At the PET-OMat-S (machine-learned potential) level, distrontium cuprate (Sr$_2$CuO$_3$) [Immm] (+1% (001) biaxial strain) shows a ΔE vs. the undeformed cell of 1.479 meV/atom and a mean biaxial stress (tension positive) of 1.558 GPa. At the PBE+D3(BJ) level, Sb2Te3 [R-3m] (+3% biaxial strain in the (0001) plane) shows a ΔE vs. the undeformed cell of 11.62 meV/atom and a mean biaxial stress (tension positive) of 1.920 GPa. At the rigid-ion Morse (force field) level, rock-salt ZnO [Fm-3m] (-0.5% biaxial strain in the (001) plane) shows a ΔE vs. the undeformed cell of 0.517 meV/atom and a mean biaxial stress (tension positive) of -1.854 GPa. At the r2SCAN level, silicon dioxide (SiO$_2$) [P6$_2$22] (ε_[0001] = +0.5%, uniaxial) shows a ΔE vs. the undeformed cell of 0.110 meV/atom and a uniaxial stress (tension positive) of 0.533 GPa. According to PBE, gamma-germanium(IV) nitride (+2% [110] uniaxial strain, lateral dimensions fixed) has a ΔE vs. the undeformed cell of 5.278 meV/atom and a uniaxial stress (tension positive) of 8.800 GPa. According to PBE, Ni6MoSi6 [P6/mmm] (+2.4% biaxial strain in the (0001) plane) has a ΔE vs. the undeformed cell of 14.60 meV/atom and a mean biaxial stress (tension positive) of 7.872 GPa. According to SevenNet-0 (machine-learned potential), Sr$_4$PtO$_6$ [R-3c] (+2% [1-100] uniaxial strain, lateral dimensions fixed) has a ΔE vs. the undeformed cell of 2.554 meV/atom and a uniaxial stress (tension positive) of 2.645 GPa. At the PBE+D3 level, ordered In$_{0.5}$Ga$_{0.5}$P [P3m1] (-1.6% (0001) biaxial strain) shows a ΔE vs. the undeformed cell of 5.768 meV/atom and a mean biaxial stress (tension positive) of -2.545 GPa. According to PBEsol, ordered Cd$_{0.5}$Zn$_{0.5}$O [R3m] (+1% biaxial strain in (0001), no Poisson relaxation) has a ΔE vs. the undeformed cell of 1.885 meV/atom and a mean biaxial stress (tension positive) of 2.356 GPa. According to LDA, β-silicon nitride (+2% [0001] uniaxial strain, lateral dimensions fixed) has a ΔE vs. the undeformed cell of 6.844 meV/atom and a uniaxial stress (tension positive) of 10.40 GPa. According to PBE, ordered CdS$_{0.5}$Se$_{0.5}$ [R-3m] (+0.8% (0001) biaxial strain) has a ΔE vs. the undeformed cell of 0.950 meV/atom and a mean biaxial stress (tension positive) of 0.874 GPa. At the LAK level, Mo$_3$TlTe$_3$ [P6$_3$/m] (-1.5% (10-10) biaxial strain) shows a ΔE vs. the undeformed cell of 4.886 meV/atom and a mean biaxial stress (tension positive) of -1.751 GPa. According to PBEsol, Fe$_3$Ni$_2$ [P4/mmm] (+2% (001) biaxial strain) (remark: doubtful) has a ΔE vs. the undeformed cell of 6.457 meV/atom. At the r2SCAN level, Cd$_3$BeS$_3$Se [R3m] (sheared by +3% between the [1-100] and [11-20] axes) shows a ΔE vs. the undeformed cell of 1.702 meV/atom and a τ of 0.785 GPa. At the PET-OMAD-S (machine-learned potential) level, theta-aluminium oxide (ε_[010] = +1%, uniaxial) shows a ΔE vs. the undeformed cell of 1.019 meV/atom and a uniaxial stress (tension positive) of 3.407 GPa. At the PET-OMat-S (machine-learned potential) level, LaMn$_2$Li$_3$ [P6/mmm] (+2.4% [1-100] uniaxial strain, lateral dimensions fixed) shows a ΔE vs. the undeformed cell of 1.452 meV/atom and a uniaxial stress (tension positive) of 0.897 GPa.